| Compound | Symmetry | Case | Method | Result | lab value |
|---|---|---|---|---|---|
| (100) In2GaP3 surface | I-4m2 | 10.1 Å film | HSE06@PBE | VBM depth below vacuum 5.55 eV | - |
| (100) GaAl2As3 surface | I-4m2 | 6.0 Å film | r2SCAN+D3(BJ) | VBM depth below vacuum 5.50 eV | - |
| (001) InSn2 surface | P2_1 | 9.0 Å film | PBE | near-Fermi-level density of states (DOS, window half-width ≈ 0.2 eV) 0.452 states/eV per atom | - |
| (11-20) wurtzite GaP surface | - | 3.8 Å film | PBEsol | γ_surf 0.66 J/m^2 | GaP (F-43m): surface energy = 0.94 J/m² ((110) face, fracture energy, fracture experiments) |
| In2Ga2AsN3 | Fmm2 | - | PBE | atomic volume 16.7 Å3/atom | - |
| MgZn3S4 | P-43m | - | PBE | atomic volume 20.9 Å3/atom | - |
| TaGe2 | - | (0001) surface slab, about 9 Å thick, with As for the outermost Ge | rSCAN | near-Fermi-level density of states (DOS, window half-width ≈ 0.2 eV) 0.388 states/eV per atom | - |
| wurtzite GaAs | P6_3mc | point defect Pb_Ga, 1 in 24 | r2SCANh | M_tot per cell 1 μ_B; highest spin magnetic moment among all atomic sites 0.077 μ_B | - |